Relaxed structures from a DFT study of N on Ge's site next to Sn on Ge's site in Ge (Fd-3m)

They can include metastable forms and reference structures, such as a clean host or a free molecule. Learned potentials proposed many of the starting structures, and made any amorphous part.

A periodic cell (Ge254NSn, charge +1), relaxed in HSE06:
256
Lattice="-11.372 11.372 11.372 11.372 -11.372 11.372 11.372 11.372 -11.372" pbc="T T T"
Ge 12.79 9.952 -9.954
Ge 9.944 12.796 -9.944
Ge 8.521 8.554 -8.503
Ge 8.516 14.215 -8.516
Ge 7.1 7.114 -7.098
Ge 9.948 9.964 -7.094
Ge 7.085 12.796 -7.084
Ge 8.52 5.694 -5.677
Ge 5.679 8.536 -5.678
Ge 11.366 8.494 -5.72
Ge 8.522 11.381 -5.672
Ge 5.651 14.221 -5.651
Ge 7.105 4.267 -4.262
Ge 12.79 4.262 -4.263
Ge 4.257 7.117 -4.257
Ge 9.947 7.109 -4.262
Ge 15.629 7.1 -4.274
Ge 12.79 9.927 -4.287
Ge 7.097 9.957 -4.257
Ge 4.208 12.796 -4.208
Ge 11.371 11.359 -2.856
Ge 8.53 2.847 -2.842
Ge 14.214 2.842 -2.841
Ge 5.68 5.692 -2.84
Ge 11.368 5.684 -2.842
Ge 17.052 5.684 -2.849
Ge 2.832 8.539 -2.833
Ge 8.523 8.535 -2.84
Ge 14.205 8.516 -2.849
Ge 5.675 11.382 -2.832
Ge 2.77 14.249 -2.765
Ge 7.111 1.425 -1.421
Ge 12.794 1.42 -1.419
Ge 18.479 1.422 -1.421
Ge 4.264 4.264 -1.422
Ge 9.944 4.271 -1.419
Ge 15.636 4.265 -1.421
Ge 1.418 7.106 -1.419
Ge 7.089 7.126 -1.42
Ge 12.789 7.103 -1.421
Ge 4.221 9.994 -1.42
Ge 9.95 9.95 -1.422
Ge 7.109 12.796 -1.419
Ge 4.278 15.643 -1.428
Ge 1.453 18.513 -1.428
Ge 1.255 12.96 -1.199
Ge 2.843 0.002 -0.002
Ge 19.899 0.003 0.004
Ge 5.686 2.843 0
Ge 11.369 2.845 0.001
Ge 17.058 2.843 0
Ge 2.842 5.684 0.001
Ge 8.517 5.697 0.001
Ge 14.227 5.699 0
Ge 0.001 8.529 0.001
Ge 11.372 8.529 0
Ge 5.658 8.556 0.005
Ge 2.795 11.42 0.043
Ge 8.531 11.372 0.001
Ge 5.686 14.214 0.001
Ge 2.771 16.98 -0.035
N 0.082 14.132 0.082
Ge -1.199 12.96 1.255
Ge 1.255 15.414 1.255
Ge 12.792 -1.421 1.422
Ge 18.476 -1.417 1.427
Ge 4.263 1.421 1.421
Ge 9.944 1.415 1.419
Ge 15.635 1.422 1.422
Ge 1.422 4.262 1.423
Ge 7.107 4.264 1.421
Ge 12.8 4.27 1.419
Ge -1.419 7.106 1.419
Ge 4.267 7.103 1.423
Ge 9.95 7.107 1.421
Ge 1.432 9.931 1.433
Ge 7.111 9.948 1.423
Ge 4.283 12.782 1.433
Ge 4.208 18.423 1.419
Ge -1.429 18.513 1.453
Ge -0.003 0.002 2.844
Ge 5.678 -0.008 2.839
Ge 11.369 -0.001 2.841
Ge 2.847 2.842 2.848
Ge 8.527 2.839 2.84
Ge 14.215 2.845 2.841
Ge 0.001 5.684 2.843
Ge 5.691 5.683 2.847
Ge 11.375 5.687 2.84
Ge -2.833 8.54 2.833
Ge 8.532 8.524 2.847
Ge 0.042 11.42 2.795
Ge 11.372 11.367 2.848
Ge -2.765 14.25 2.771
Ge 2.795 14.172 2.795
Ge -0.035 16.98 2.771
Ge 5.675 17.048 2.833
Ge 2.832 19.889 2.832
Ge 14.21 -2.836 2.851
Ge 17.05 0.004 2.851
Ge 2.853 8.515 2.854
Ge 5.699 11.361 2.854
Ge -1.42 9.994 4.221
Ge -4.209 12.796 4.208
Ge 4.221 15.635 4.221
Ge 1.418 18.423 4.208
Ge 12.79 -4.242 4.288
Ge 4.258 -1.432 4.258
Ge 9.948 -1.435 4.251
Ge 15.63 -1.415 4.275
Ge 1.42 1.421 4.264
Ge 7.104 1.416 4.26
Ge 12.79 1.425 4.263
Ge -1.422 4.264 4.265
Ge 4.273 4.263 4.274
Ge 9.953 4.262 4.26
Ge 15.65 4.267 4.251
Ge -4.258 7.117 4.258
Ge 1.423 7.103 4.267
Ge 7.111 7.103 4.271
Ge 12.798 7.11 4.26
Ge 4.27 9.944 4.271
Ge 9.951 9.941 4.274
Ge 1.432 12.782 4.284
Ge 7.111 12.792 4.267
Ge -1.428 15.643 4.279
Ge 14.205 -5.68 5.7
Ge 5.679 -2.851 5.679
Ge 11.366 -2.809 5.721
Ge 2.838 -0.008 5.679
Ge 8.521 -0.026 5.662
Ge 14.204 0.011 5.698
Ge -0.001 2.843 5.686
Ge 5.699 2.836 5.7
Ge 11.37 2.844 5.686
Ge -2.841 5.692 5.68
Ge 2.846 5.683 5.691
Ge 8.537 5.677 5.69
Ge 14.241 5.694 5.662
Ge -5.678 8.536 5.679
Ge 5.691 8.523 5.692
Ge 11.378 8.515 5.7
Ge 0.004 8.556 5.659
Ge -2.833 11.382 5.676
Ge 2.853 11.361 5.7
Ge 8.532 11.368 5.691
Ge -5.652 14.221 5.652
Ge 0.001 14.214 5.686
Ge 5.658 14.21 5.659
Ge 2.832 17.047 5.675
Ge 12.789 -7.108 7.112
Ge 9.947 -4.267 7.106
Ge 7.1 -1.431 7.101
Ge -1.422 1.425 7.112
Ge 4.259 1.416 7.105
Ge 9.943 1.39 7.074
Ge -4.263 4.267 7.106
Ge 1.421 4.264 7.108
Ge 7.13 4.264 7.131
Ge 12.825 4.271 7.074
Ge -7.099 7.114 7.101
Ge -1.421 7.126 7.089
Ge 4.27 7.103 7.112
Ge 9.95 7.084 7.131
Ge 1.422 9.948 7.112
Ge 7.111 9.944 7.112
Ge -4.258 9.957 7.098
Ge -7.084 12.796 7.085
Ge -1.419 12.796 7.109
Ge 4.267 12.792 7.112
Ge 7.089 15.635 7.089
Ge 12.79 -1.365 7.164
Ge 11.368 -5.687 8.531
Ge 8.52 -2.852 8.521
Ge 5.661 -0.026 8.521
Ge 8.514 2.742 8.515
Ge -2.842 2.847 8.531
Ge 2.84 2.839 8.528
Ge -5.677 5.694 8.521
Ge 0 5.697 8.518
Ge 5.69 5.677 8.538
Ge 11.473 5.7 8.515
Ge -2.841 8.535 8.523
Ge 2.846 8.524 8.532
Ge 8.537 8.525 8.538
Ge -8.503 8.554 8.521
Ge -5.673 11.381 8.523
Ge 0.001 11.372 8.531
Ge 5.691 11.368 8.532
Ge -8.516 14.215 8.516
Ge 8.517 14.215 8.518
Ge 11.337 0.072 8.607
Ge 9.944 -7.11 9.944
Ge 7.105 -4.267 9.948
Ge 4.251 -1.435 9.948
Ge 9.944 -1.436 9.944
Ge 1.419 1.415 9.945
Ge 7.073 1.39 9.944
Ge -1.42 4.271 9.944
Ge -4.263 7.109 9.948
Ge -7.094 9.964 9.948
Ge -9.944 12.796 9.945
Ge 4.259 4.262 9.953
Ge 1.421 7.107 9.951
Ge 7.13 7.084 9.951
Ge 4.273 9.941 9.952
Ge -1.422 9.95 9.951
Ge 9.953 9.955 9.953
Sn 10.126 4.088 10.127
Ge 8.607 0.072 11.338
Ge 11.369 -8.53 11.37
Ge 8.53 -5.687 11.368
Ge 5.72 -2.809 11.366
Ge 2.841 -0.001 11.37
Ge 0 2.845 11.37
Ge 5.685 2.844 11.371
Ge -2.842 5.684 11.368
Ge 2.84 5.687 11.376
Ge -5.721 8.494 11.366
Ge -0.001 8.529 11.372
Ge 5.699 8.515 11.379
Ge 11.37 8.529 11.371
Ge -2.856 11.359 11.372
Ge 2.847 11.367 11.373
Ge 8.514 5.7 11.473
Ge 7.111 -7.108 12.79
Ge 4.288 -4.242 12.791
Ge 1.421 -1.421 12.793
Ge 7.163 -1.365 12.791
Ge -1.42 1.42 12.795
Ge 4.263 1.425 12.79
Ge -4.263 4.262 12.791
Ge 1.419 4.27 12.8
Ge 7.073 4.271 12.825
Ge -1.422 7.103 12.79
Ge 4.259 7.11 12.799
Ge -4.287 9.927 12.791
Ge 5.699 -5.68 14.206
Ge 2.85 -2.836 14.211
Ge 5.698 0.011 14.204
Ge -2.841 2.842 14.215
Ge 2.841 2.845 14.216
Ge -0.001 5.699 14.228
Ge 5.661 5.694 14.241
Ge -2.85 8.516 14.206
Ge 4.275 -1.415 15.63
Ge 1.421 1.422 15.636
Ge -1.422 4.265 15.637
Ge -4.275 7.1 15.63
Ge 4.251 4.267 15.65
Ge 2.85 0.004 17.051
Ge 0 2.843 17.058
Ge -2.849 5.684 17.052
Ge 1.426 -1.417 18.477
Ge -1.422 1.422 18.48
Ge 0.003 0.003 19.9

A periodic cell (Ge254NSn, net moment 1 μB), relaxed in HSE06:
256
Lattice="-11.372 11.372 11.372 11.372 -11.372 11.372 11.372 11.372 -11.372" pbc="T T T"
Ge 12.794 9.946 -9.946
Ge 8.531 8.525 -8.525
Ge 14.214 8.52 -8.52
Ge 11.37 11.368 -8.531
Ge 7.114 7.102 -7.102
Ge 12.795 7.092 -7.092
Ge 9.949 9.948 -7.107
Ge 8.535 5.681 -5.681
Ge 14.217 5.661 -5.662
Ge 5.707 8.525 -5.667
Ge 11.372 8.524 -5.682
Ge 8.5 11.369 -5.715
Ge 7.116 4.258 -4.258
Ge 4.269 7.106 -4.262
Ge 9.957 7.099 -4.258
Ge 7.12 9.948 -4.253
Ge 9.932 12.79 -4.284
Ge 7.101 15.63 -4.274
Ge 12.798 4.224 -4.224
Ge 11.362 11.372 -2.853
Ge 8.542 2.834 -2.834
Ge 14.237 2.792 -2.792
Ge 5.692 5.681 -2.84
Ge 11.379 5.674 -2.834
Ge 2.845 8.528 -2.842
Ge 8.54 8.523 -2.835
Ge 5.686 11.37 -2.843
Ge 2.841 14.215 -2.843
Ge 8.524 14.212 -2.849
Ge 5.683 17.053 -2.849
Ge 1.421 1.421 -1.421
Ge 7.109 1.419 -1.419
Ge 18.485 1.429 -1.429
Ge 10 4.214 -1.414
Ge 4.264 4.264 -1.421
Ge 15.644 4.27 -1.429
Ge 1.421 7.107 -1.422
Ge 7.126 7.089 -1.418
Ge 12.796 7.105 -1.419
Ge 4.269 9.946 -1.42
Ge 9.954 9.95 -1.418
Ge 7.106 12.793 -1.422
Ge 4.263 15.636 -1.422
Ge 1.42 18.484 -1.418
Ge 13.004 1.256 -1.256
N 14.302 0.088 -0.087
Ge 2.843 -0.002 0.002
Ge 8.533 -0.001 0.001
Ge 19.895 0.001 -0.001
Ge -0.001 2.842 0
Ge 5.685 2.843 0.002
Ge 11.447 2.772 0.015
Ge 17.007 2.792 -0.022
Ge 2.842 5.686 0.001
Ge 8.558 5.657 0.003
Ge 14.215 5.681 -0.001
Ge 5.695 8.519 0
Ge 11.373 8.528 0.003
Ge 2.84 11.37 0
Ge 8.528 11.372 0
Ge 5.688 14.218 0
Ge 2.842 17.058 0
Ge -0.002 19.903 0.003
Sn 12.981 -1.233 1.233
Ge 15.471 1.256 1.21
Ge 7.106 -1.419 1.419
Ge 18.48 -1.426 1.426
Ge 4.263 1.426 1.426
Ge 21.32 1.419 1.419
Ge 9.927 1.451 1.426
Ge 18.438 4.224 1.417
Ge 1.42 4.264 1.422
Ge 7.096 4.277 1.424
Ge 12.789 4.266 1.426
Ge 4.26 7.112 1.422
Ge 9.949 7.107 1.424
Ge 15.633 7.106 1.419
Ge 1.416 9.946 1.421
Ge 7.107 9.95 1.422
Ge 12.788 9.951 1.426
Ge -1.418 12.79 1.422
Ge 4.264 12.793 1.421
Ge 1.42 15.636 1.422
Ge -1.422 18.479 1.424
Ge 8.536 -2.835 2.835
Ge 5.685 0.002 2.844
Ge 16.987 -0.015 2.768
Ge 14.199 2.772 2.768
Ge 19.888 2.834 2.835
Ge 8.509 2.865 2.847
Ge -0.005 5.682 2.842
Ge 5.677 5.697 2.848
Ge 11.368 5.689 2.847
Ge 17.049 5.674 2.835
Ge 2.839 8.531 2.844
Ge 8.525 8.53 2.848
Ge 14.211 8.528 2.841
Ge 0.001 11.368 2.844
Ge 5.685 11.372 2.843
Ge -2.832 14.207 2.849
Ge 2.843 14.214 2.843
Ge 0 17.054 2.848
Ge 14.298 -2.852 2.852
Ge 11.363 0.084 2.852
Ge 2.842 2.853 2.853
Ge 11.362 11.372 2.852
Ge 12.798 -4.243 4.243
Ge 9.972 -1.416 4.243
Ge 18.429 1.414 4.215
Ge 15.629 4.214 4.215
Ge 7.114 -4.26 4.26
Ge 4.264 -1.422 4.265
Ge 15.666 -1.426 4.287
Ge 1.42 1.418 4.26
Ge 7.105 1.426 4.266
Ge 12.788 1.451 4.287
Ge -1.431 4.257 4.258
Ge 4.26 4.284 4.283
Ge 9.945 4.271 4.27
Ge 1.418 7.107 4.265
Ge 7.1 7.114 4.274
Ge 12.79 7.107 4.265
Ge -1.423 9.947 4.265
Ge 4.261 9.953 4.267
Ge 9.934 9.952 4.28
Ge -4.246 12.79 4.283
Ge 1.424 12.791 4.267
Ge 7.109 12.795 4.263
Ge -1.415 15.629 4.274
Ge 4.265 15.638 4.264
Ge 8.533 -5.682 5.682
Ge 14.218 -5.675 5.675
Ge 5.689 -2.842 5.683
Ge 11.379 -2.835 5.679
Ge 2.842 0 5.686
Ge 8.54 0.004 5.675
Ge 14.213 -0.001 5.681
Ge -0.006 2.835 5.675
Ge 5.682 2.849 5.691
Ge 17.049 2.834 5.673
Ge 11.368 2.865 5.705
Ge -2.849 5.681 5.68
Ge 2.839 5.715 5.715
Ge 8.523 5.692 5.691
Ge 14.211 5.657 5.657
Ge -0.004 8.525 5.683
Ge 5.677 8.537 5.698
Ge 11.367 8.53 5.69
Ge -2.815 11.369 5.715
Ge 2.843 11.373 5.691
Ge 8.504 11.374 5.711
Ge -5.68 14.212 5.691
Ge 0.007 14.206 5.698
Ge 5.691 14.221 5.679
Ge 7.111 -7.103 7.103
Ge 12.795 -7.101 7.101
Ge 4.265 -4.264 7.106
Ge 9.955 -4.26 7.101
Ge 1.42 -1.422 7.108
Ge 7.114 -1.42 7.101
Ge 12.796 -1.419 7.109
Ge 4.263 1.422 7.108
Ge 9.948 1.426 7.11
Ge 15.633 1.419 7.105
Ge 1.419 4.253 7.095
Ge 7.101 4.274 7.114
Ge 12.791 4.277 7.119
Ge -1.427 7.102 7.101
Ge 9.941 7.114 7.115
Ge 15.632 7.089 7.088
Ge -4.276 9.948 7.095
Ge 1.417 9.946 7.106
Ge 7.067 9.955 7.148
Ge -7.108 12.793 7.108
Ge 4.272 12.801 7.101
Ge 4.257 7.157 7.158
Ge -1.372 12.786 7.158
Ge 8.535 -8.524 8.523
Ge 14.214 -8.526 8.526
Ge 5.691 -5.68 8.524
Ge 11.373 -5.683 8.526
Ge 2.843 -2.843 8.53
Ge 8.532 -2.842 8.526
Ge 5.688 0 8.526
Ge 11.371 0.002 8.53
Ge 2.841 2.843 8.529
Ge 8.524 2.849 8.532
Ge -0.004 5.667 8.507
Ge 5.677 5.699 8.538
Ge 11.366 5.697 8.537
Ge -2.863 8.526 8.507
Ge 8.516 8.537 8.538
Ge 14.215 8.519 8.519
Ge -5.687 11.37 8.529
Ge 2.828 8.604 8.6
Ge 0.075 11.357 8.6
Ge 5.635 11.394 8.58
Ge 9.951 -7.106 9.949
Ge 7.108 -4.264 9.949
Ge 1.417 1.42 9.946
Ge -1.424 4.262 9.946
Ge -4.267 7.106 9.946
Ge 1.416 7.084 9.921
Ge -7.109 9.946 9.946
Ge -1.445 9.946 9.921
Ge 4.264 -1.421 9.95
Ge 9.95 -1.422 9.95
Ge 7.106 1.422 9.951
Ge 12.789 1.426 9.952
Ge 4.261 4.267 9.953
Ge 9.932 4.284 9.954
Ge 7.056 7.158 9.958
Ge 9.948 9.953 9.953
Ge 4.098 10.162 10.116
Ge -0.009 8.52 11.288
Ge 8.504 -5.71 11.37
Ge 11.362 -2.852 11.372
Ge 5.685 -2.843 11.372
Ge 2.84 0 11.374
Ge 8.528 0 11.372
Ge -0.001 2.842 11.37
Ge 5.686 2.843 11.374
Ge 11.362 2.853 11.372
Ge -2.832 5.697 11.368
Ge 2.841 5.691 11.373
Ge 8.499 5.715 11.375
Ge -5.687 8.528 11.37
Ge 5.615 8.604 11.387
Ge 9.934 -4.28 12.792
Ge 7.107 -1.422 12.794
Ge -1.422 1.422 12.794
Ge 4.269 1.42 12.798
Ge -4.258 4.271 12.791
Ge 1.424 4.263 12.791
Ge 7.12 4.253 12.796
Ge -7.108 7.107 12.794
Ge -1.4 7.129 12.789
Ge 4.294 7.085 12.798
Ge 8.525 -2.848 14.214
Ge 5.695 0 14.225
Ge -2.84 2.846 14.214
Ge 2.845 2.842 14.216
Ge -5.683 5.689 14.214
Ge 0.007 5.693 14.207
Ge 5.707 5.667 14.218
Ge 7.1 -4.274 15.629
Ge 4.26 -1.422 15.632
Ge 1.421 1.422 15.637
Ge -1.417 4.271 15.632
Ge 4.269 4.262 15.638
Ge 5.677 -2.849 17.047
Ge 2.842 0 17.058
Ge 0.001 2.846 17.055
Ge 1.42 -1.422 18.48
Ge -1.421 1.423 18.478
Ge -0.001 0 19.902

A periodic cell (Ge254NSn, charge -1), relaxed in HSE06:
256
Lattice="-11.372 11.372 11.372 11.372 -11.372 11.372 11.372 11.372 -11.372" pbc="T T T"
Ge 7.105 7.106 -7.101
Ge 9.943 9.948 -7.109
Ge 8.531 5.683 -5.685
Ge 5.684 8.512 -5.663
Ge 11.369 8.526 -5.684
Ge 8.496 11.371 -5.713
Ge 7.124 4.254 -4.255
Ge 9.954 7.096 -4.257
Ge 7.107 9.944 -4.26
Ge 9.931 12.794 -4.282
Ge 7.099 15.628 -4.28
Ge 4.27 7.088 -4.245
Ge 11.362 11.376 -2.853
Ge 2.846 2.83 -2.831
Ge 5.697 5.669 -2.831
Ge 11.381 5.667 -2.839
Ge 2.845 8.527 -2.841
Ge 8.535 8.523 -2.84
Ge 14.209 8.529 -2.844
Ge 5.687 11.372 -2.842
Ge 2.842 14.217 -2.842
Ge 15.662 4.29 -1.462
Ge 10.041 4.169 -1.405
Ge 4.271 4.252 -1.412
Ge 1.426 7.107 -1.419
Ge 7.142 7.072 -1.416
Ge 12.796 7.099 -1.421
Ge 4.274 9.942 -1.42
Ge 9.955 9.948 -1.422
Ge 7.11 12.797 -1.424
Ge 4.267 15.64 -1.424
Ge 17.066 2.852 -0.063
Ge 2.847 -0.003 0.003
Ge 8.558 -0.002 0.006
Ge 19.886 0.008 -0.009
Ge 11.512 2.697 0.005
Ge -0.003 2.836 0.002
Ge 5.698 2.834 0.005
Ge 8.584 5.631 -0.003
Ge 2.846 5.681 0.001
Ge 14.222 5.671 -0.009
Ge 5.705 8.509 -0.004
Ge 11.376 8.525 0.001
Ge 2.843 11.373 -0.004
Ge 8.533 11.373 -0.004
Ge 5.692 14.221 -0.001
Ge 2.844 17.063 -0.004
Sn 15.399 1.185 1.126
Ge 1.419 -1.418 1.423
Ge 7.121 -1.419 1.421
Ge 12.996 -1.218 1.386
Ge 4.268 1.425 1.428
Ge 21.314 1.416 1.42
Ge 1.421 4.26 1.42
Ge 7.126 4.25 1.426
Ge 12.765 4.274 1.414
Ge 18.466 4.252 1.401
Ge 4.271 7.101 1.42
Ge 9.944 7.109 1.42
Ge 15.63 7.099 1.42
Ge 1.421 9.951 1.418
Ge 7.108 9.951 1.415
Ge 4.266 12.796 1.416
Ge 1.421 15.638 1.415
Ge -1.421 18.474 1.42
Ge 9.999 1.374 1.456
Ge 2.845 -2.837 2.838
Ge 17.005 -0.112 2.816
Ge -0.004 0.002 2.846
Ge 5.695 0.004 2.842
Ge 8.555 2.826 2.837
Ge 14.102 2.791 2.816
Ge 19.876 2.83 2.833
Ge -0.008 5.675 2.838
Ge 5.695 5.68 2.841
Ge 11.356 5.693 2.841
Ge 17.045 5.662 2.833
Ge 2.843 8.525 2.837
Ge 8.523 8.531 2.84
Ge -0.005 11.373 2.837
Ge 5.685 11.371 2.835
Ge 2.841 14.215 2.835
Ge 0.001 17.053 2.84
Ge -2.836 19.886 2.841
Ge 8.528 -2.848 2.853
Ge 14.113 -2.84 2.869
Ge 11.375 -0.101 2.869
Ge 2.845 2.853 2.853
Ge 18.413 1.398 4.212
Ge 15.613 4.199 4.212
Ge 7.118 12.794 4.243
Ge 4.264 15.647 4.243
Ge 7.102 -4.263 4.262
Ge 12.781 -4.293 4.302
Ge 15.603 -1.492 4.286
Ge 4.266 -1.411 4.259
Ge 9.921 -1.433 4.302
Ge 1.418 1.429 4.269
Ge 7.115 1.425 4.268
Ge 12.723 1.389 4.286
Ge -1.438 4.254 4.259
Ge 4.264 4.284 4.282
Ge 9.948 4.262 4.271
Ge 1.417 7.101 4.255
Ge 7.102 7.109 4.267
Ge 12.79 7.101 4.263
Ge -1.429 9.947 4.255
Ge 9.957 9.949 4.254
Ge 4.263 9.952 4.258
Ge -4.245 12.794 4.282
Ge 1.422 12.792 4.258
Ge -1.421 15.632 4.267
Ge 1.419 18.487 4.254
Ge 5.704 14.234 5.646
Ge 8.533 -5.681 5.681
Ge 14.213 -5.703 5.71
Ge 11.359 -2.855 5.704
Ge 5.685 -2.831 5.68
Ge 2.842 0.005 5.686
Ge 8.511 -0.001 5.71
Ge 14.21 -0.004 5.679
Ge 11.354 2.841 5.709
Ge 17.041 2.826 5.673
Ge -0.004 2.854 5.69
Ge 5.688 2.851 5.688
Ge -2.845 5.684 5.685
Ge 2.843 5.721 5.712
Ge 8.525 5.688 5.687
Ge 14.214 5.654 5.659
Ge -5.676 8.526 5.69
Ge -0.009 8.521 5.664
Ge 5.683 8.537 5.687
Ge 11.368 8.527 5.687
Ge -2.809 11.373 5.712
Ge 2.85 11.38 5.679
Ge 8.54 11.377 5.669
Ge -5.679 14.217 5.688
Ge 0.007 14.212 5.687
Ge 2.847 17.07 5.669
Ge 12.798 -7.123 7.124
Ge 9.946 -4.268 7.123
Ge 4.262 -4.248 7.091
Ge 1.418 -1.419 7.105
Ge 7.092 -1.416 7.124
Ge 12.791 -1.423 7.108
Ge 4.262 1.429 7.11
Ge 9.93 1.428 7.127
Ge 15.626 1.412 7.108
Ge 1.417 4.284 7.118
Ge 7.096 4.282 7.117
Ge 12.786 4.265 7.112
Ge -1.421 7.109 7.107
Ge 9.938 7.112 7.115
Ge 15.636 7.089 7.09
Ge -4.246 9.947 7.118
Ge 1.412 9.942 7.074
Ge 7.12 9.958 7.086
Ge -7.101 12.792 7.11
Ge 4.295 12.824 7.062
Ge 1.429 15.65 7.086
Ge 4.252 7.168 7.155
Ge -1.362 12.781 7.155
Ge 5.695 -5.657 8.503
Ge 11.377 -5.689 8.536
Ge 8.525 -2.838 8.536
Ge 5.672 0.004 8.541
Ge 11.369 0.003 8.531
Ge -2.844 2.85 8.524
Ge 2.841 2.854 8.53
Ge 8.511 2.855 8.541
Ge -5.68 5.686 8.524
Ge 0.01 5.717 8.548
Ge 5.669 5.71 8.539
Ge 11.365 5.693 8.532
Ge -2.812 8.54 8.548
Ge 8.509 8.539 8.533
Ge 14.218 8.52 8.519
Ge -5.675 11.371 8.53
Ge 5.717 11.411 8.478
Ge 11.371 11.367 8.528
Ge -2.82 14.199 8.539
Ge 2.882 14.246 8.478
Ge 2.814 8.615 8.583
Ge 0.085 11.344 8.583
Ge 1.417 1.427 9.944
Ge -1.419 4.278 9.947
Ge -4.251 7.11 9.947
Ge 12.79 7.113 9.95
Ge -7.103 9.947 9.944
Ge 4.127 10.259 9.945
Ge 1.729 12.657 9.945
Ge 7.132 12.82 9.91
Ge 9.956 -7.107 9.951
Ge 7.108 -4.258 9.951
Ge 4.253 -1.422 9.956
Ge 9.949 -1.416 9.953
Ge 7.094 1.429 9.96
Ge 12.784 1.432 9.952
Ge 4.252 4.282 9.959
Ge 9.914 4.3 9.956
Ge 1.401 7.162 9.995
Ge 7.012 7.199 9.967
Ge -1.368 9.931 9.995
Ge 9.941 9.954 9.951
Ge -9.952 12.783 9.956
Ge -4.248 12.782 9.959
N 3.245 11.775 10.675
Ge 8.524 -5.69 11.369
Ge 5.678 -2.845 11.374
Ge 11.37 -2.844 11.371
Ge 2.839 0.005 11.375
Ge 8.523 0.004 11.373
Ge 0.004 2.854 11.367
Ge 5.677 2.856 11.377
Ge 11.351 2.863 11.368
Ge -2.823 5.707 11.38
Ge 2.84 5.716 11.378
Ge 8.473 5.741 11.369
Ge -5.676 8.534 11.367
Ge 11.367 8.534 11.373
Ge 5.539 8.669 11.377
Ge 0.09 8.62 11.495
Ge 9.947 -4.267 12.79
Ge 1.424 -1.423 12.795
Ge 7.102 -1.422 12.792
Ge -1.414 1.426 12.784
Ge 4.267 1.426 12.8
Ge 9.944 1.429 12.792
Ge -4.254 4.276 12.786
Ge 1.423 4.279 12.793
Ge 7.092 4.284 12.798
Ge -7.104 7.116 12.784
Ge -1.392 7.138 12.799
Ge 4.217 7.157 12.828
Ge 7.117 9.923 12.786
Ge 8.517 -2.85 14.21
Ge 2.845 -2.846 14.218
Ge 0.005 0.003 14.21
Ge 5.695 0.003 14.225
Ge -2.837 2.845 14.203
Ge 2.846 2.852 14.214
Ge 8.522 2.853 14.213
Ge -5.685 5.693 14.203
Ge -0.006 5.686 14.225
Ge 5.669 5.713 14.209
Ge 7.096 -4.28 15.631
Ge 4.271 -1.424 15.641
Ge 1.431 1.424 15.631
Ge -1.421 4.26 15.634
Ge 4.267 4.273 15.64
Ge 2.847 0 17.058
Ge 0.011 2.843 17.052
Ge 1.423 -1.424 18.477
Ge -1.405 1.42 18.463
Ge -4.258 4.272 18.467
Ge -2.815 2.853 19.875
